Calculated properties

- GaAlN2 in P3m1: HSE06@PBE calculated electronic band gap 3.85 eV